DFT results

Pb2SrO2Cl2 (C2/m, monoclinic), 2D sheet, layer number N = 1 by hybrid DFT (HSE06) (remark: doubtful: it includes the strain energy of another functional's geometry) → formation energy per atom -1.72 eV atom⁻¹
BiY4Te3 (Cmmm, orthorhombic) by PET-MAD-S 1.6 (machine-learned potential) → formation energy per atom -1.44 eV atom⁻¹
BiAg5Pd6 (Cmmm, orthorhombic) by DFT (r2SCAN) → formation energy per atom -0.13 eV atom⁻¹
Sc4ZnMgSe8 (F-43m, cubic) by rev-vdW-DF2 → formation energy per atom -1.54 eV atom⁻¹